First-principles data

| compound | symmetry | system | functional | result |
|---|---|---|---|---|
| zinc-blende cadmium monosulfide | F-43m | (110) surface, d_slab = 10.3 Å | PBEsol | average distance from each atom to its closest neighbor 2.484 Å; separation of the film's two opposite outermost atomic planes 8.572 Å; smallest interatomic separation 2.450 Å |
| hexagonal gallium monosulfide | P63mc | isolated sheet, 2 ML | r2SCAN+D3(BJ) | average distance from each atom to its closest neighbor 2.327 Å; thickness d from the bottommost to the topmost atom 12.35 Å; mean interlayer spacing ⟨d⟩ 7.770 Å |